Calculated properties

According to PBEsol+SOC, MgFeGa in I4mm (remark: not the ground state) has a calculated VBM–CBM gap of 0.0 eV.